As2SSe2 (R-3m), two-dimensional (2D) nanosheet, 1-layer-thick film | PBEsol+D3(BJ) | electron affinity 4.42 eV
ZnSn3O4 (Amm2), two-dimensional (2D) nanosheet, 3 monolayers | HSE06+D3 (remark: doubtful) | electron affinity 2.42 eV
MgBaAsF, slab model of the (100) surface, approximately 11 Å thick, indexed in the ordered unit cell, with Sb on the outermost As sites | DFT-r2SCAN | electron affinity 2.56 eV
PdLi2I6 (P-31m), two-dimensional (2D) nanosheet, 1-layer-thick film | HISS+SOC | electron affinity 5.17 eV
(110) InTlF3 surface (C2/m), t_film = 8.4 Å | DFT-PBEsol | electron affinity 3.47 eV
(100) uranium oxide selenide surface (P4/nmm), t_film = 5.7 Å | MS0 | electron affinity 4.22 eV
(110) ordered In0.5Al0.5Se surface (P-1), t_film = 14.1 Å | HISS | electron affinity 3.85 eV
(001) SrGeN2 surface (P21/c), t_film = 5.2 Å | DFT (LDA) | electron affinity 2.24 eV
NaLiZnO2 (C2/m), (100) surface, 21.1 Å film | DFT (LDA) | electron affinity 2.55 eV
(110) RhSrKH6 surface (F-43m), t_film = 10.8 Å | r2SCAN+D3(BJ)-ATM | electron affinity 2.00 eV
(110) silver astatide surface (F-43m), t_film = 11.7 Å | optB86b-vdW (remark: doubtful: the cells may differ in a second way, such as a distortion that only some of them made, so their differences needn't come from the stated change) | electron affinity 4.75 eV
HfSSe (C2/m), sheet, 5 layers | rVV10 | electron affinity 5.28 eV
(001) Co2CuAs2O8 surface (P-1), t_film = 6.2 Å | DFT-HSE06 | electron affinity 5.25 eV
Na2HgSnSe4 (I-4), (100) surface, 10.1 Å film | AM05 | electron affinity 3.42 eV
(100) Ga4InP4Sb surface (Imm2), t_film = 4.0 Å | WC | electron affinity 3.70 eV
Pd2MnO6 (P-31m), two-dimensional (2D) nanosheet, 1-layer-thick film | DFT-r2SCAN | electron affinity 6.42 eV
(001) FeRbS2 surface (C2/c), t_film = 4.8 Å | DFT-PBEsol | electron affinity 4.38 eV
(010) GaCd2AgSe4 surface (Cm), t_film = 6.3 Å | PBEsol+D3(BJ) | electron affinity 3.96 eV
boron monoselenide (P-3m1), two-dimensional (2D) nanosheet, 2 monolayers | r2SCAN+D4 | electron affinity 2.76 eV
(110) CdLi2GeS4 surface (Pmn21), t_film = 10.2 Å | DFT (LDA) | electron affinity 3.63 eV
strontium chromate(VI) (I41/a), (001)-oriented surface, t_film = 9.2 Å | DFT-HSE06 | electron affinity 4.09 eV
(100) MgRbSb surface (P4/nmm), t_film = 21.8 Å | DFT-HSE06 | electron affinity 2.22 eV
(100) CrCa2N3 surface (P-1), t_film = 9.4 Å | DFT-PBEsol | electron affinity 2.04 eV
(001) SnBa2Te3 surface (C2/c), t_film = 9.0 Å | DFT-HSE06 | electron affinity 1.90 eV